Task: estimate the DFT (PBEsol) result for MoHf3N4 (P-6m2, hexagonal).
Answer: density of states within about 0.2 eV of the Fermi level 0.523 states/eV per atom